## YPt2Zn (I4/mmm)
GGA-PBEsol results
bulk resistivity at room temperature: 13.1 micro-ohm cm

## hexagonal TiScN (P-6m2)
GGA-PBEsol results
bulk resistivity at room temperature: 26.5 micro-ohm cm

## Hf2CuIn (P4/mmm)
GGA-PBEsol results
bulk resistivity at room temperature: 41.7 micro-ohm cm

## tetragonal Ag5ScSi (P4/mmm)
GGA-PBEsol results
bulk resistivity at room temperature: 18.0 micro-ohm cm

## Nb6CN5 (R32)
r²SCAN results
bulk resistivity at room temperature: 23.1 micro-ohm cm

## tetragonal Nb3ZrC4 (I4/mmm)
r²SCAN results
bulk resistivity at room temperature: 30.3 micro-ohm cm

## hexagonal AlAuCu6 (P-6m2)
GGA-PBEsol results
bulk resistivity at room temperature: 4.9 micro-ohm cm

## trigonal ZnPt2LaSi2 (P-3m1)
r²SCAN results
bulk resistivity at room temperature: 43.1 micro-ohm cm

## cubic CuWTi2 (Fm-3m)
GGA-PBEsol results
bulk resistivity at room temperature: 16.3 micro-ohm cm

## cubic NbW (Fd-3m), constrained to the TaNb lattice
GGA-PBEsol results
bulk resistivity at room temperature: 7.0 micro-ohm cm

## tetragonal Ag2ZnPt (P4mm)
GGA-PBEsol results
bulk resistivity at room temperature: 3.8 micro-ohm cm

## LuScTe (P4/nmm)
GGA-PBEsol results
bulk resistivity at room temperature: 39.2 micro-ohm cm

## tetragonal Ag2Zn4La (I4/mmm)
r²SCAN results
bulk resistivity at room temperature: 21.0 micro-ohm cm

## tetragonal VHf3CN2 (I4mm)
GGA-PBEsol results
bulk resistivity at room temperature: 66.9 micro-ohm cm

## tetragonal Mo2WTa2 (I4mm)
GGA-PBEsol results
bulk resistivity at room temperature: 5.1 micro-ohm cm

## rhombohedral ZnAuPdCa (R3m)
r²SCAN results
bulk resistivity at room temperature: 10.5 micro-ohm cm